Computed values

Formula & Space group & Theory & Remark & Result \\
\hline
Ta2Nb4As3Bi3 & Cm & PET-OMat-S (machine-learned potential) & - & cell volume per atom 20.6 Å³ per atom \\
orthorhombic WVB₂ & Amm2 & PET-OMat-S (machine-learned potential) & without LO-TO splitting & highest optical phonon frequency at Γ 696 cm^-1 \\